First-principles data

When the (001) face of rutile-type O2Zr in P4_2/mnm, no. 136 (6.5 Å film) is calculated with r2SCAN meta-GGA, the ionization energy is 6.76 eV.

We ran DFT-LDA on a free-standing 2D crystal of rhombohedral GaInSSe in R3m, no. 160 (2 layers) (remark: doubtful) and found that its ionization energy is 6.24 eV.

We ran DFT (PBEsol) on the (010) face of sinoite (N2OSi2) (8.3 Å film) and found that its ionization energy is 6.59 eV.

We ran DFT (PBEsol) on the (10-10) face of trigonal Al5GaN6 in P31m, no. 157 (14.1 Å film) and found that its ionization energy is 5.90 eV.

We ran DFT (PBEsol) on the (110) face of zinc-blende BiGa in F-43m, no. 216 (9.0 Å film) and found that its ionization energy is 4.09 eV.

When a thin film exposing the (001) face of O3PdSr2 (about 13 Å thick, with Ba for the outermost Sr) is calculated with optB88-vdW, the ionization energy is 2.07 eV.

We ran DFT (PBE) on the (110) face of B3 AlAs (10.1 Å film) and found that its ionization energy is 5.32 eV. When AlAs (F-43m) is measured, the ionisation energy is 6 eV.

We ran DFT (PBEsol) on the (11-20) surface of InGaAs2 in P3m1 (4.1 Å film) and found that its ionization energy is 5.43 eV.

When the (110) face of tetragonal CNa in I4_1/acd, no. 142 (11.8 Å film) is calculated with PBE0@PBE, the ionization energy is 6.26 eV.

We ran PBE+D3(BJ) on the (11-20) face of trigonal Ga2InP3 in P3m1, no. 156 (3.9 Å film) and found that its ionization energy is 5.37 eV.

We ran HSE06@PBE on a neutral selenium antisite on the arsenic site (Se_As) in a sheet of As2Se3 (30-atom cell) (remark: doubtful) and found that its ionization energy is 5.38 eV.

We ran r2SCAN+rVV10 on a free-standing 2D crystal of 2H-MoTe2 in P6_3/mmc, no. 194 (2 layers) and found that its ionization energy is 5.04 eV. When MoTe2 (P63/mmc) is measured, the ionisation energy is 4.9 eV ((0001) face, photoemission).

We ran HSE06@PBE on a free-standing 2D crystal of orthorhombic MoSe4W in Pmmn, no. 59 (2 layers) and found that its ionization energy is 5.16 eV.

When the (10-10) surface of wurtzite CdS in P63mc (7.1 Å film) is calculated with DFT (PBEsol), the ionization energy is 5.92 eV. As measured, CdS (P63mc) has an ionisation energy of 7.21 eV.

When the (11-20) face of trigonal Al3AsSb2 in P3m1, no. 156 (8.6 Å film) is calculated with DFT (PBE), the ionization energy is 4.98 eV.

We ran HSE06@PBE on the (001) face of cubic FRb in Fm-3m, no. 225 (13.7 Å film) and found that its ionization energy is 7.44 eV.

We ran PBEsol+D3(BJ) on a free-standing 2D crystal of monoclinic AsCl2PSn2 in Pm, no. 6 (2 layers) (remark: doubtful) and found that its ionization energy is 4.53 eV.

When the (010) face of monoclinic Al4AsSb3 in Cm, no. 8 (10.7 Å film) is calculated with TPSS, the ionization energy is 4.97 eV.

We ran rVV10 on a sheet of WSSe in R3m (2 layers) (remark: doubtful) and found that its ionization energy is 4.35 eV.

We ran MS2 on the (10-10) face of wurtzite AlP in P6_3mc, no. 186 (6.7 Å film) and found that its ionization energy is 6.03 eV.

When a free-standing 2D crystal of monoclinic Bi3SbSeTe5 in Cm, no. 8 (3 layers) is calculated with DFT-LDA (remark: doubtful), the ionization energy is 4.93 eV.

When the (100) face of orthorhombic GeSi5 in Imm2, no. 44 (3.9 Å film, hydrogen-capped) is calculated with DFT (PBEsol), the ionization energy is 5.04 eV.

We ran DFT (PBE) on the (010) face of orthorhombic HfO4Zr in Cmmm, no. 65 (10.4 Å film) and found that its ionization energy is 6.92 eV.

When the (0001) face of α-quartz GeO2 (7.7 Å film) is calculated with DFT (PBE), the ionization energy is 8.21 eV.

We ran RPBE on the (11-20) face of rhombohedral Cd3MgSSe3 in R3m, no. 160 (6.4 Å film) and found that its ionization energy is 5.68 eV.

We ran RPBE+U on the (11-20) face of 9R-SZn (5.8 Å film) and found that its ionization energy is 6.32 eV. As measured, SZn (phase not stated) has an ionisation energy of 7.5 eV.

We ran DFT (PBEsol) on the (10-11) face of trigonal Sb2SrZn2 in P-3m1, no. 164 (6.9 Å film) and found that its ionization energy is 4.29 eV.

We ran PBE+D3 on a free-standing 2D crystal of hexagonal InTe in P-6m2, no. 187 (1 layer) and found that its ionization energy is 5.47 eV.

When the (100) face of tetragonal Al2As2InP in I-4m2, no. 119 (8.1 Å film) is calculated with DFT (PBEsol), the ionization energy is 5.19 eV.

We ran DFT-LDA on the (110) surface of Pb2SSe in P4mm (18.4 Å film) and found that its ionization energy is 4.54 eV.

When the (10-10) face of 4H-CSi (10.7 Å film, hydrogen-capped) is calculated with DFT-LDA, the ionization energy is 4.94 eV.

We ran PBE+D3 on the (001) face of orthorhombic BaCO3 in Pnma, no. 62 (13.3 Å film) and found that its ionization energy is 4.08 eV.